DFT results

gas-phase reaction RuH2(PF3)4 → RuH2(PF3)3 + PF3 by a collision-limit estimate on ωB97M(2)//PBE0-D3(BJ) with Lindemann falloff (remark: not checked against measurements) => log₁₀ kub (s⁻¹), upper bound at T = 300 °C and p(N2) = 100 Pa 1.0
gas-phase reaction CH3CH2CCH → CH2CCH + CH3 by a collision-limit estimate on r²SCAN-D4//PBE0-D3(BJ) with Lindemann falloff (remark: not checked against measurements) => log₁₀ kub (s⁻¹), upper bound at T = 300 °C and p(N2) = 100 Pa -7.7
gas-phase reaction N(CH3)3 → N(CH3)2 + CH3 by a collision-limit estimate on ωB97M(2)//PBE0-D3(BJ) with Lindemann falloff (remark: not checked against measurements) => log₁₀ kub (s⁻¹), upper bound at T = 300 °C and p(N2) = 100 Pa -10.7
the gas-phase reaction cyclo[C(CH3)CH2CH2CH2CH2CH] → cyclo[C(CH3)CHCH2CH2CH2CH] + H by a collision-limit estimate on ωB97M(2)//PBE0-D3(BJ) with Lindemann falloff (remark: not checked against measurements) => log₁₀ kub (s⁻¹), upper bound at T = 300 °C and p(N2) = 100 Pa -15.1
the gas-phase reaction SiBr4 → SiBr3 + Br by a collision-limit estimate on ωB97M-V//PBE0-D3(BJ) with Lindemann falloff (remark: not checked against measurements) => log₁₀ kub (s⁻¹), upper bound at T = 300 °C and p(N2) = 100 Pa -16.6
gas-phase reaction MoCp2Cl2 → MoCpCl2 + Cp by a collision-limit estimate on ωB97M-V//PBE0-D3(BJ) with Lindemann falloff (remark: not checked against measurements; unsure, as CCSD(T) disagrees; the products need a change of spin) => log₁₀ kub (s⁻¹), upper bound at T = 300 °C and p(N2) = 100 Pa -0.6
gas-phase reaction AlH2(Me-amd) → AlH + HMe-amd, HMe-amd: N,N'-dimethylacetamidine, Me-amd: N,N'-dimethylacetamidinate by transition-state theory on PBE0-D3(BJ) with Lindemann falloff (remark: the same calculation in ωB97M-V missed its lab check on main-group rates; the saddle lies below the separated products; a bond opens before this saddle, over an unknown barrier) => log₁₀ kub (s⁻¹), upper bound at T = 300 °C and p(N2) = 100 Pa -10.7
the gas-phase reaction Ru(CH2CHCHCH2)(CO)3 → Ru(CH2CHCHCH2)(CO)2 + CO by a collision-limit estimate on PBE0-D3(BJ) with Lindemann falloff (remark: not checked against measurements) => log₁₀ kub (s⁻¹), upper bound at T = 300 °C and p(N2) = 100 Pa 2.2
gas-phase reaction Al(CH3)BrCl → AlBrCl + CH3 by a collision-limit estimate on PBE0-D3(BJ) with Lindemann falloff (remark: not checked against measurements) => log₁₀ kub (s⁻¹), upper bound at T = 300 °C and p(N2) = 100 Pa -12.9
gas-phase reaction Rh(EtCp)(chd) → Rh(EtCp) + chd, chd: 1,3-cyclohexadiene by a collision-limit estimate on ωB97M(2)//PBE0-D3(BJ) with Lindemann falloff (remark: not checked against measurements; the products need a change of spin) => log₁₀ kub (s⁻¹), upper bound at T = 300 °C and p(N2) = 100 Pa -13.0
gas-phase reaction Al(C2H5)Cl2 → AlCl2 + C2H5 by a collision-limit estimate on PBE0-D3(BJ) with Lindemann falloff (remark: not checked against measurements) => log₁₀ kub (s⁻¹), upper bound at T = 300 °C and p(N2) = 100 Pa -9.1
gas-phase reaction Rh(C2H4)2(acac) → Rh(C2H4)2 + acac, acac: acetylacetonate by a collision-limit estimate on ωB97M-V//PBE0-D3(BJ) with Lindemann falloff (remark: not checked against measurements; unsure, as CCSD(T) disagrees) => log₁₀ kub (s⁻¹), upper bound at T = 300 °C and p(N2) = 100 Pa -10.5